Computed values

| formula | space group | system | theory | result |
|---|---|---|---|---|
| GeZrO4 | Pmmn | - | GW (G₀W₀@PBEsol) | calculated E_gap 2.65 eV |
| CdPbSSe | P3m1 | -0.5% uniaxial deformation along [11-20] | GGA-PBE | V/N 25.4 Å³/atom |